Calculated properties

r²SCAN predicts that Rh₅V₃ [Pbam, No. 55] has a density of 10.24 g/cm³, a cohesive energy of 5.56 eV/atom and a states at Fermi level of 0.716 per eV per atom.
r²SCAN predicts that BiYSr₂Se₅ [P-1, No. 2] has a density of 5.08 g/cm³, an energy above competing phases of 17 meV/atom and a cohesive energy of 4.29 eV/atom.
r²SCAN predicts that Li2RhGeO6 [Pnn2] has a density of 4.86 g/cm³, an energy above competing phases of 150 meV/atom and a cohesive energy of 4.37 eV/atom.
r²SCAN predicts that GaNi₂Ta₃ [P-1, No. 2] has a density of 13.83 g/cm³, an energy above competing phases of 3 meV/atom, a cohesive energy of 6.33 eV/atom and a states at Fermi level of 0.74 per eV per atom.